DFT results

tetragonal CaOsO4 [I4_1/a, No. 88]
functional: r2SCAN
harmonic mean of the directional hole effective masses: 5.012 m_e
max. atomic spin moment m_s: 0.809 μB

hexagonal SiGe5 [P6_3mc, No. 186]
functional: r2SCAN
harmonic mean of the directional hole effective masses: 0.088 m_e